crystal, case, functional, electron work function [eV]
ZrIr2Si, "(001)-oriented film, ca. 10 Å thick, in the ordered crystal's own setting, outermost Ir sites occupied by Co", MS-PBEl, 3.8
Ta3Al, "(010)-oriented film, ca. 10 Å thick, in the ordered crystal's own setting, outermost Al sites occupied by Ga", HSE06, 4.5